the Ti-Fe-Al compound Ti₂FeAl₂ (I4₁/amd, tetragonal) was studied in r²SCAN, where its absorption cross section per unit volume of a small sphere in water from 400 to 700 nm equals 13 μm²/μm³ and its absorption cross section per unit volume of a small sphere in water from 700 to 1350 nm equals 3.3 μm²/μm³. MgNi4Au (F-43m) was studied in r²SCAN, where its absorption cross section per unit volume of a small sphere in water from 400 to 700 nm equals 17 μm²/μm³ and its absorption cross section per unit volume of a small sphere in water from 700 to 1350 nm equals 4.8 μm²/μm³. the Tb-Co-Ga compound Tb₂CoGa₈ (P4/mmm, tetragonal) was studied in r²SCAN, where its absorption cross section per unit volume of a small sphere in water from 400 to 700 nm equals 11 μm²/μm³ and its absorption cross section per unit volume of a small sphere in water from 700 to 1350 nm equals 3.9 μm²/μm³. Within r²SCAN, LaScRhSi2 (I-4m2) is found to have an absorption cross section per unit volume of a small sphere in water from 400 to 700 nm of 13 μm²/μm³ and an absorption cross section per unit volume of a small sphere in water from 700 to 1350 nm of 5.6 μm²/μm³. Within r²SCAN, the niobium cobalt boride Nb₂CoB₂ (Immm, orthorhombic) is found to have an absorption cross section per unit volume of a small sphere in water from 400 to 700 nm of 12 μm²/μm³ and an absorption cross section per unit volume of a small sphere in water from 700 to 1350 nm of 4.7 μm²/μm³. the Ni-Ga compound Ni₃Ga₇ (Im3̄m, cubic) was studied in r²SCAN, where its absorption cross section per unit volume of a small sphere in water from 400 to 700 nm equals 9.7 μm²/μm³ and its absorption cross section per unit volume of a small sphere in water from 700 to 1350 nm equals 4.3 μm²/μm³. Within r²SCAN, the Sr-La-Cu compound Sr₂LaCu₉ (R3̄m, rhombohedral) is found to have an absorption cross section per unit volume of a small sphere in water from 400 to 700 nm of 25 μm²/μm³ and an absorption cross section per unit volume of a small sphere in water from 700 to 1350 nm of 4.5 μm²/μm³. Within r²SCAN, La2Ru2Zn15 (R-3m) is found to have an absorption cross section per unit volume of a small sphere in water from 400 to 700 nm of 16 μm²/μm³ and an absorption cross section per unit volume of a small sphere in water from 700 to 1350 nm of 3.7 μm²/μm³. Within r²SCAN, the barium calcium germanide BaCa₂Ge₄ (Immm, orthorhombic) is found to have an absorption cross section per unit volume of a small sphere in water from 400 to 700 nm of 11 μm²/μm³ and an absorption cross section per unit volume of a small sphere in water from 700 to 1350 nm of 10 μm²/μm³. the Y-Ir-Sn compound Y₂Ir₂Sn (C2/c, monoclinic) was studied in r²SCAN, where its absorption cross section per unit volume of a small sphere in water from 400 to 700 nm equals 14 μm²/μm³ and its absorption cross section per unit volume of a small sphere in water from 700 to 1350 nm equals 6.4 μm²/μm³. the Sr-Ni-Pt compound SrNi₂Pt₃ (P6/mmm, hexagonal) was studied in r²SCAN, where its absorption cross section per unit volume of a small sphere in water from 400 to 700 nm equals 17 μm²/μm³ and its absorption cross section per unit volume of a small sphere in water from 700 to 1350 nm equals 4.0 μm²/μm³. Within r²SCAN, the Mg-Ti-W compound MgTi₂W (P4/mmm, tetragonal) is found to have an absorption cross section per unit volume of a small sphere in water from 400 to 700 nm of 13 μm²/μm³ and an absorption cross section per unit volume of a small sphere in water from 700 to 1350 nm of 4.2 μm²/μm³.